{"compound": "As3In8Mg4Sb", "space_group": "No. 8", "method": "PET-OMat-S (machine-learned potential)", "remark": "doubtful: the cell and its end members may not have kept one structure", "E_mix (ref. MgIn2Sb and MgIn2As, both Cm) [meV per atom]": 0.656}